First-principles data

CrKSSe [No. 160] was studied in PET-OMat-S (machine-learned potential), where its E<sub>f</sub> equals -0.88 eV atom⁻¹.